Computed values

Formula	Case	Method	Remark	Shortest bond length F-In [Å]	Longest bond length F-In [Å]
bixbyite-type In2O3(111) fluorinated to 10.1 F atoms/nm²	surface F atom (bonded to 3 In; 1.2 Å below the surface's top heavy atom; one of 4 alike)	r2SCAN+rVV10	one of several forms of this termination	2.15	2.28